AuBNBr (space group P3m1) by rev-vdW-DF2 => mean carrier speed at the Fermi energy 1.994 10⁵ m/s
K2PtCl6 (space group Fm-3m), on the lattice of K2PtBr6 by HSE => theoretical energy band gap 3.46 eV
Ga₄InAs₂Sb₃ (space group R3m) by vdW-DF-cx (remark: doubtful: it includes the strain energy of another functional's geometry) => ΔH_f -0.14 eV atom⁻¹
BiRuO3 (space group R3c) by GGA-PBEsol => cell length a 5.735 Å, lattice parameter c 12.41 Å, volumetric mass density 10.09 g/cc, avg. NN distance r_NN 2.098 Å, minimum first-shell distance around Bi 2.355 Å, maximum first-shell Bi–neighbour separation r_max 2.442 Å